DFT results

Zn2PdCa (space group Pnma) by r2SCAN → mean net atomic charge of Ca from Bader analysis 1.38 e, mean net atomic charge of Pd from Bader analysis -1.10 e, mean net atomic charge of Zn from Bader analysis -0.14 e
C12H18O4 (space group Cc) by r2SCAN+rVV10 → mean net atomic charge of C from Bader analysis 0.24 e, mean net atomic charge of H from Bader analysis 0.10 e, mean net atomic charge of O from Bader analysis -1.15 e
Ni2Sc3Y2 (space group C2/m) by r2SCAN → mean net atomic charge of Y from Bader analysis 0.99 e, mean net atomic charge of Sc from Bader analysis 0.98 e, mean net atomic charge of Ni from Bader analysis -2.45 e
PdTi2As2 (space group P6_3/mmc) by r2SCAN → mean net atomic charge of Ti from Bader analysis 1.44 e, mean net atomic charge of Pd from Bader analysis -0.72 e, mean net atomic charge of As from Bader analysis -1.08 e